PBE gives a slab model of the (001) surface of Sr2FeO4 (roughly 12 angstroms thick, using the ordered phase's crystallographic axes, outermost strontium atoms replaced by magnesium) a work function of 4.66 eV.
PBEsol gives a slab model of the (001) surface of Fe2Co (approximately 12 Å thick, {110} in cubic notation, with ruthenium replacing the outermost iron) a work function of 5.31 eV.
LDA predicts that the (100) facet of TiNbO4 in Cmmm, no. 65 (thickness t = 6.6 Å) has a work function of 4.87 eV.
r²SCAN gives the (110) facet of LiLu2Pt in Fm-3m, no. 225 (thickness t = 9.6 Å) a work function of 3.33 eV.
r²SCAN predicts that a slab model of the (100) surface of Ta6C5Si (approximately 10 Å thick, {110} in cubic notation, with niobium replacing the outermost tantalum) has a work function of 3.62 eV.
PBEsol gives the (010) facet of PtNiSi2 in Pmc21, no. 26 (thickness t = 17.3 Å) a work function of 4.77 eV.
PBEsol gives a substitutional F impurity at the O site in a sheet of tin monoxide (SnO) (F doping level: 25%) a work function of 3.07 eV.
r²SCAN predicts that the (10-10) surface of NaHg2 in P6/mmm (17.9 Å film) has a work function of 3.81 eV.